Compound & Space group & Case & Method & Remark & Result \\
\hline
amorphous In-Ga-Zn oxide (In:Ga:Zn = 2:3:1) & - & In atom (bonded to 4 O and 1 H; to 4 O without the defect; 1.87 Å from the defect) at an O vacancy holding two H (charge +2; as one H on metal and a hydroxyl; the missing O was bonded to 2 In and 1 Ga; nearest metals Ga at 1.8 Å, In at 2.1 Å, In at 2.5 Å, Ga at 2.9 Å and Zn at 3.1 Å) & HSE06 on r²SCAN geometries & such values missed their lab check, which had only other elements; a learned potential made the glass & quadrupole coupling constant C_Q of ¹¹⁵In -418 MHz \\
monoclinic ZrO2 & P21/c, #14 & Be at the Zr position (BeZr), net spin moment: 1 μB for charge -1, 0 μB for charge -2 & DD-r²SCAN + one-dimensional multiphonon theory with HSE06 coupling & it has rearranged away from the named sites; one charge is never the lowest (negative U); the host also self-traps holes; from an extrapolated curve; near or past the s-wave limit, so it only shows fast capture; such values missed their lab check badly, and real capture can be far faster & σ_p(T = 300 K) for direct multiphonon capture of a hole at a defect of charge -2 6e-13 cm² \\
a-InGaZnO4 model prepared by cooling at 3 K/ps & - & In atom (bonded to 4 O and 1 H; to 5 O without the defect; 1.93 Å from the defect) at an O vacancy with one H 2.2 Å away (charge -1; as H on metal; the missing O was bonded to 1 In, 1 Ga and 2 Zn; the metals nearest to the vacant site are Ga at 1.7 Å, Zn at 1.8 Å, Zn at 2.3 Å, In at 2.4 Å and Zn at 2.9 Å) & LAK on r²SCAN geometries & such values missed their lab check, which had only other elements; a learned potential made the glass; metals trap two of the electrons, and in HSE06 such forms are almost never as stable as charge +1 & quadrupole coupling constant C_Q of ¹¹⁵In 247 MHz \\
InAl3As4 & P-43m & interstitial K, an ordered alloy, in the growth that favours it most, with chemical potentials relative to the elements of -0.97 eV for K & r²SCAN with HSE06 band edges & a lower state may be missing; not checked against measurements & defect formation energy ΔH_D,q (q = +1, E_F = E_V) 2.25 eV; formation energy with the Fermi level at midgap 3.33 eV \\
N1 Nb2 & P-31m, #162 & vacancy-mediated Mn diffusion, Nb-site species + V_Nb pair, chemical-potential range cut off by elemental precipitation or spontaneous vacancies, stability against other compounds not imposed & r2SCAN meta-GGA & this method missed its lab check; diffusion in real samples may be far faster & E_a for diffusion, equilibrium c_v, Nb-rich 5.77 eV; E_a for diffusion, equilibrium c_v, N-rich 4.19 eV \\
gas-phase dissociative ionization e⁻ + Nb(O)HEt2 → Nb(O)HEt + C2H5⁺ + 2 e⁻ & - & - & B2GP-PLYP-D3(BJ)//ωB97X-D3(BJ) & not checked against measurements & reaction threshold energy from thermochemistry at 0 K 10.95 eV \\
amorphous In-Ga-Zn oxide (In:Ga:Zn = 3:2:1) & - & Zn atom (bonded to 4 O; 3.49 Å from the defect) at an O vacancy holding one H (charge -1; as H on metal; the missing O was bonded to 1 In, 1 Ga and 2 Zn; nearest metals Ga at 1.8 Å, Zn at 1.8 Å, In at 2.4 Å, Zn at 2.4 Å and Ga at 2.6 Å) & HSE06 on r²SCAN geometries & such values missed their lab check; a learned potential made the glass; it may ionize in a larger cell; metals trap two of the electrons, and in HSE06 such forms are almost never as stable as charge +1; the sign means little, as η is near 1 & electric quadrupole interaction constant C_Q(⁶⁷Zn) -26.5 MHz \\
La2O3 (amorphous) & - & reaction La-O + NH3 → La-NH2 + H-O of one molecule with one La-O bond, at one 3.6 Å bond picked for a low transition state and for a low product, with the attacked La bonded to 6 O, and the leaving O to 4 La at angles of 75°, 89°, 133° and 148° to the bond, in the product & r²SCAN+rVV10 & a learned potential made the glass; other bonds change too; the molecule falls apart with no barrier; the attacked bond doesn't fully break & net atomic charge on the attacked La (Bader) 2.10 e; leaving O Bader charge -1.38 e; atoms-in-molecules (AIM) net charge of the molecule's nitrogen -1.37 e; Bader charge on the transferred H atom 0.59 e \\
amorphous In-Ga-Zn oxide (In:Ga:Zn = 1:3:6) & - & O atom (bonded to 2 Ga and 1 Zn; 3.10 Å from the defect) at an O vacancy holding one H (charge -1; as H on metal; the missing O was bonded to 1 Ga and 3 Zn; nearest metals Zn at 1.5 Å, Ga at 1.7 Å, Zn at 2.0 Å, Zn at 2.3 Å and Ga at 3.4 Å) & r2SCAN meta-GGA & such values missed their lab check; a learned potential made the glass; metals trap two of the electrons, and in HSE06 such forms are almost never as stable as charge +1; the sign means little, as η is near 1 & oxygen-17 quadrupolar coupling C_Q 4.43 MHz; EFG asymmetry parameter η 0.97 \\
amorphous In-Ga-Zn oxide (In:Ga:Zn = 5:1:3) & - & O atom (neighbours Zn at 2.01 Å (which has 4 O), In at 2.09 Å (5 O), Zn at 2.15 Å (5 O), In at 2.15 Å (5 O); 2.88 Å from the defect) at interstitial H (charge -1; as H on metal; nearest metals In at 1.8 Å, In at 1.9 Å, Zn at 2.8 Å, Ga at 2.9 Å and Zn at 3.2 Å) & LAK ΔSCF on r²SCAN geometries & not checked against measurements; a learned potential made the glass; usually not the lowest form at this charge; without the cell's charged background, about 0.2 eV higher per unit of positive charge & O 1s XPS binding energy shift vs. the mean over O atoms in the defect-free film -0.41 eV \\
t-phase ZrO2 (space group P42/nmc) with 6.25 cation% Mg and 12.5 cation% Ta & - & zero external stress, random alloy modelled by one Zr26Ta4Mg2O64 SQS & GGA-PBEsol & not checked against measurements & shortest pseudocubic lattice parameter 5.046 Å; pseudocubic lattice parameter b_pc, with a_pc ≤ b_pc ≤ c_pc 5.059 Å; maximum pseudocubic lattice parameter 5.181 Å \\
OH⁻ attack on the Ge-O bond of GeH3-OH in water & - & 3 additional explicit H₂O, etchant at 1 mol L⁻¹, associative reaction path & r²SCAN-D4/SMD//B3LYP-D4 & this method missed its lab check; the change with temperature is unreliable & log10 of the pseudo-first-order Eyring rate constant per bond in s⁻¹ at 80 °C and 1 mol/L etchant 6.7 \\
Sr-doped, O-deficient Pca2_1 Hf0.5Zr0.5O2 with Sr on 3.12% of cation sites and O vacancies on 1.56% (charge-compensating) plus 3.12% (uncompensated) of the O sites & - & zero external stress, random alloy modelled by one Zr16Hf15SrO61 SQS & DFT-LDA & not checked against measurements & Hill average of the bulk modulus, K_H 218 GPa; shear modulus (Voigt–Reuss–Hill average) 103 GPa \\
tetragonal rutile SnO2 & - & Co at the Sn position (CoSn), charge -1, spin 2, about D2h symmetry, nucleus: Sn with 6 O at 2.06 to 2.07 Å, 5.86 Å from the atom with the most spin, mean of 4 alike & r²SCAN on HSE06 geometries & - & site spin magnetisation (Voronoi-cell integration) 0.000 electrons \\
alpha-Al2O3 & R-3c, #167 & C at the O position (CO), net spin moment: 1 μB for charge -1, 0 μB for charge -2, metastable defect configuration for charge -2 & HISS & such values missed their lab check & E_em for electron capture at q = -1 (vertical, if radiative) 1.72 eV; vertical defect-to-conduction-band transition energy, initial charge -2 4.50 eV; vertical optical emission energy, defect to valence band, charge -2 before capture 4.95 eV; E_opt (vertical), hole photoionization to the valence band from charge -1 7.72 eV \\
tetragonal BaTiO3 & P4mm & Ce on Ti's site & HSE06 hybrid DFT & the perfect host is probably unstable at 0 K; this charge state isn't settled & nearest-neighbour Ce–O distance, charge state +1 2.14 Å; Ce dopant offset from the lattice site at q = +1 0.09 Å; nearest-neighbour Ce–O distance, charge state 0 2.15 Å; Ce dopant offset from the lattice site at q = 0 0.09 Å \\